DFT results

Task: estimate the MACE-MPA-0 (machine-learned potential) result for Ni2Ir2GeSi (space group P4/mmm, no. 123).
Answer: shear modulus (Hill average) 57.09 GPa, Young's modulus (Hill average) 155.1 GPa, elastic constant C11 270.2 GPa, elastic constant C12 159.9 GPa, elastic constant C13 125.3 GPa and elastic constant C33 280.7 GPa

Q: What does PET-OMAD-S (machine-learned potential) give for InAl2As2Sb (space group Cm, no. 8)?
A: The shear modulus (Hill average) is 28.64 GPa, the Young's modulus (Hill average) is 73.44 GPa, the Poisson's ratio (Hill average) is 0.282, the Vickers hardness (empirical estimate) is 4.324 GPa, the longitudinal speed of sound in a polycrystal is 4.529 km/s and the transverse speed of sound in a polycrystal is 2.495 km/s.

Task: estimate the PBEsol result for BaSiOSe2 (space group P2_12_12_1, no. 19) (with the lattice vectors of SrSiOSe2).
Answer: shear modulus (Hill average) 21.11 GPa, Young's modulus (Hill average) 55.35 GPa, Poisson's ratio (Hill average) 0.311, longitudinal speed of sound in a polycrystal 3.954 km/s and transverse speed of sound in a polycrystal 2.070 km/s

Task: estimate the SevenNet-0 (machine-learned potential) result for Sc4P2Se3 (space group C2/m, no. 12).
Answer: shear modulus (Hill average) 26.23 GPa, Young's modulus (Hill average) 65.81 GPa, Poisson's ratio (Hill average) 0.255, longitudinal speed of sound in a polycrystal 4.546 km/s, transverse speed of sound in a polycrystal 2.609 km/s and elastic Debye temperature 303.7 K

Q: What does MACE-MPA-0 (machine-learned potential) give for Ba2BiSbO6 (space group R-3, no. 148) (remark: doubtful: the cell is unstable against strain in DFT)?
A: The shear modulus (Hill average) is 43.93 GPa, the Young's modulus (Hill average) is 117.5 GPa, the elastic constant C11 is 185.0 GPa, the elastic constant C12 is 109.8 GPa, the elastic constant C13 is 82.08 GPa and the elastic constant C33 is 173.4 GPa.

Task: estimate the MACE-MPA-0 (machine-learned potential) result for Mg2CuScS4 (space group I-42m, no. 121).
Answer: shear modulus (Hill average) 16.60 GPa, Young's modulus (Hill average) 45.54 GPa, elastic constant C11 69.78 GPa, elastic constant C12 51.22 GPa, elastic constant C13 53.53 GPa and elastic constant C33 76.84 GPa

Task: estimate the SevenNet-l3i5+D3(BJ) (machine-learned potential) result for BeFeSi (space group I4mm, no. 107).
Answer: shear modulus (Hill average) 42.83 GPa, Young's modulus (Hill average) 118.9 GPa, elastic constant C11 213.8 GPa, elastic constant C12 205.6 GPa, elastic constant C13 116.7 GPa and elastic constant C33 294.8 GPa

Q: What does EAM (force field) give for Pt3Ni5 (space group I-4m2)?
A: The shear modulus (Hill average) is 59.69 GPa, the Young's modulus (Hill average) is 163.3 GPa, the elastic constant C11 is 251.1 GPa, the elastic constant C12 is 185.9 GPa, the elastic constant C13 is 182.8 GPa and the elastic constant C33 is 248.8 GPa.

Q: What does MACE-MPA-0 (machine-learned potential) give for CaSbAsO6 (space group P-31m, no. 162)?
A: The shear modulus (Hill average) is 55.95 GPa, the Young's modulus (Hill average) is 143.2 GPa, the elastic constant C11 is 252.8 GPa, the elastic constant C12 is 110.1 GPa, the elastic constant C13 is 49.94 GPa and the elastic constant C33 is 128.3 GPa.

Task: estimate the PET-OMat-S (machine-learned potential) result for W2Co3Cu (space group R-3m, no. 166) (with the lattice vectors of Nb2Co3Cu).
Answer: shear modulus (Hill average) 97.27 GPa, Young's modulus (Hill average) 251.6 GPa, elastic constant C11 333.9 GPa, elastic constant C12 137.8 GPa, elastic constant C13 134.3 GPa and elastic constant C33 345.0 GPa

Q: What does PBEsol give for NaCdCl3 (space group R-3, no. 148)?
A: The shear modulus (Hill average) is 9.70 GPa, the Young's modulus (Hill average) is 26.22 GPa, the elastic constant C11 is 46.54 GPa, the elastic constant C12 is 27.16 GPa and the elastic constant C13 is 21.05 GPa.

Q: What does PET-OMat-S (machine-learned potential) give for Ce4CuIn3 (space group P4/mmm, no. 123)?
A: The shear modulus (Hill average) is 25.29 GPa, the Young's modulus (Hill average) is 63.84 GPa, the elastic constant C11 is 49.53 GPa, the elastic constant C12 is 29.92 GPa, the elastic constant C13 is 47.77 GPa and the elastic constant C33 is 108.3 GPa.

Q: What does EAM (force field) give for FePtNi14 (space group Amm2)?
A: The shear modulus (Hill average) is 73.34 GPa, the Young's modulus (Hill average) is 192.9 GPa, the Poisson's ratio (Hill average) is 0.315, the longitudinal speed of sound in a polycrystal is 5.197 km/s, the transverse speed of sound in a polycrystal is 2.700 km/s and the elastic Debye temperature is 403.7 K.

Task: estimate the PET-OMat-S (machine-learned potential) result for TiPtSi (space group P6_3mc, no. 186).
Answer: shear modulus (Hill average) 60.55 GPa, Young's modulus (Hill average) 161.6 GPa, energy relative to the Pnma structure 87.74 meV/atom, Poisson's ratio (Hill average) 0.334, longitudinal speed of sound in a polycrystal 5.033 km/s and transverse speed of sound in a polycrystal 2.510 km/s

Task: estimate the MACE-MPA-0 (machine-learned potential) result for CrCo5 (space group Cmmm).
Answer: shear modulus (Hill average) 114.6 GPa, Young's modulus (Hill average) 289.1 GPa, Poisson's ratio (Hill average) 0.261, longitudinal speed of sound in a polycrystal 6.331 km/s, transverse speed of sound in a polycrystal 3.600 km/s and elastic Debye temperature 538.2 K

Q: What does SevenNet-l3i5 (machine-learned potential) give for PNO (space group I212121)?
A: The shear modulus (Hill average) is 51.73 GPa, the Young's modulus (Hill average) is 114.2 GPa, the Poisson's ratio (Hill average) is 0.104, the longitudinal speed of sound in a polycrystal is 6.695 km/s, the transverse speed of sound in a polycrystal is 4.451 km/s and the elastic Debye temperature is 617.5 K.

Task: estimate the PET-MAD-S 1.6 (machine-learned potential) result for W5Nb (space group P4/mmm, no. 123).
Answer: shear modulus (Hill average) 107.6 GPa, Young's modulus (Hill average) 275.9 GPa, elastic constant C11 364.6 GPa, elastic constant C12 133.9 GPa, elastic constant C13 137.8 GPa and elastic constant C33 347.4 GPa

Task: estimate the PET-OMat-S (machine-learned potential) result for Cr3Au5 (space group Cmmm, no. 65) (remark: not the ground state).
Answer: shear modulus (Hill average) 36.45 GPa, Young's modulus (Hill average) 99.13 GPa, Poisson's ratio (Hill average) 0.360, longitudinal speed of sound in a polycrystal 3.475 km/s, transverse speed of sound in a polycrystal 1.625 km/s and elastic Debye temperature 211.2 K

Task: estimate the PBEsol+D3 result for Rb2MgHgF6 (space group Fm-3m, no. 225).
Answer: shear modulus (Hill average) 25.98 GPa, Young's modulus (Hill average) 68.85 GPa, elastic constant C11 109.8 GPa, elastic constant C12 43.54 GPa and elastic constant C44 22.07 GPa

Q: What does PET-OMat-S (machine-learned potential) give for SrCd3Ga2 (space group P6/mmm) (remark: doubtful: it relaxed to a cell whose proportions differ from the given one's by over 8%)?
A: The shear modulus (Hill average) is 11.23 GPa, the Young's modulus (Hill average) is 30.65 GPa, the elastic constant C11 is 53.99 GPa, the elastic constant C12 is 31.84 GPa, the elastic constant C13 is 27.22 GPa and the elastic constant C33 is 59.30 GPa.

Q: What does MACE-MPA-0 (machine-learned potential) give for BaSnCuSe3 (space group P2_1/m, no. 11)?
A: The shear modulus (Hill average) is 17.80 GPa, the Young's modulus (Hill average) is 44.95 GPa, the Poisson's ratio (Hill average) is 0.263, the longitudinal speed of sound in a polycrystal is 3.192 km/s, the transverse speed of sound in a polycrystal is 1.810 km/s and the elastic Debye temperature is 196.5 K.

Task: estimate the PET-OMat-S (machine-learned potential) result for Bi4SnSe4 (space group C2/m, no. 12).
Answer: shear modulus (Hill average) 11.24 GPa, Young's modulus (Hill average) 28.64 GPa, Poisson's ratio (Hill average) 0.274, longitudinal speed of sound in a polycrystal 2.264 km/s, transverse speed of sound in a polycrystal 1.263 km/s and elastic Debye temperature 130.2 K

Q: What does SevenNet-0 (machine-learned potential) give for RbSeO2F (space group P2_1/m, no. 11)?
A: The shear modulus (Hill average) is 6.54 GPa, the Young's modulus (Hill average) is 16.24 GPa, the Poisson's ratio (Hill average) is 0.243, the longitudinal speed of sound in a polycrystal is 2.456 km/s, the transverse speed of sound in a polycrystal is 1.432 km/s and the elastic Debye temperature is 167.6 K.

Q: What does rev-vdW-DF2 give for LiBiS (space group P21/m)?
A: The shear modulus (Hill average) is 14.12 GPa, the Young's modulus (Hill average) is 35.46 GPa, the Poisson's ratio (Hill average) is 0.256, the longitudinal speed of sound in a polycrystal is 2.768 km/s, the transverse speed of sound in a polycrystal is 1.586 km/s and the elastic Debye temperature is 180.7 K.